{"compound": "amorphous ternary oxide containing gallium and zinc in a mole ratio of 1 to 5", "system": "Zn atom (bonded to 4 O; 3.47 Å from the defect) at an O vacancy holding one H (charge +1; as H on metal; the missing O was bonded to 1 Ga and 2 Zn; nearest metals Ga at 1.7 Å, Zn at 1.9 Å, Zn at 2.1 Å, Ga at 3.2 Å and Zn at 3.2 Å)", "method": "HSE06 on r²SCAN geometries", "remark": "such values missed their lab check; a learned potential made the glass", "C_Q(⁶⁷Zn) [MHz]": -17.4}
{"compound": "amorphous ternary oxide containing indium and zinc in a mole ratio of 1 to 5", "system": "Zn atom (bonded to 4 O; 3.78 Å from the defect) at interstitial H (charge -1; as H on metal; nearest metals Zn at 1.7 Å, Zn at 1.8 Å, Zn at 2.2 Å, Zn at 2.7 Å and Zn at 2.7 Å)", "method": "DFT-r2SCAN", "remark": "such values missed their lab check; a learned potential made the glass; usually not the lowest form at this charge", "C_Q(⁶⁷Zn) [MHz]": 9.9, "quadrupole asymmetry parameter η": 0.78}
{"compound": "amorphous Ga-Zn oxide (Ga:Zn = 1:2)", "system": "Zn atom (bonded to 3 O; to 4 O without the defect; 1.61 Å from the defect) at an O vacancy (charge 0; the missing O was bonded to 1 Ga and 3 Zn; nearest metals Zn at 1.6 Å, Zn at 1.7 Å, Ga at 1.8 Å, Zn at 2.3 Å and Zn at 3.5 Å)", "method": "LAK on r²SCAN geometries", "remark": "such values missed their lab check; a learned potential made the glass; the sign means little, as η is near 1", "C_Q(⁶⁷Zn) [MHz]": 16.5}